DFT results

compound  space group  method  result
InZn3LaBa  #156  PBEsol  a-axis lattice constant 4.757 Å; c lattice constant 7.924 Å; theoretical density 6.278 g/cm3; mean nearest-neighbour distance 2.943 Å
BiAlScLiO6  #146  MACE-MPA-0+D3(BJ) (machine-learned potential)  volume 11 Å^3/atom
MnRe2FeB4  Pm  PET-OMat-S (machine-learned potential)  volume 9 Å^3/atom
Pt2Zr4CN  #164  HSE06  near-Fermi-level density of states (DOS, window half-width ≈ 0.2 eV) 0.576 states/eV per atom; arithmetic mean of the Voigt and Reuss shear moduli 70.32 GPa; polycrystalline Young's modulus (Hill) 187.2 GPa; C11 250.5 GPa; C12 118.5 GPa; C13 160.3 GPa